ordered Sc0.6Al0.4N (R-3m), under biaxial strain of -3% in the (0001) plane by PET-OMat-S (machine-learned potential) → volume 9.8 Å³ per atom
PtPdSn2 (P-3m1) by PET-OMat-S (machine-learned potential) → shear modulus (Hill average) 32.85 GPa, Young's modulus (Hill average) 89.49 GPa, elastic constant C11 132.3 GPa, elastic constant C12 98.29 GPa, elastic constant C13 79.39 GPa, elastic constant C33 202.7 GPa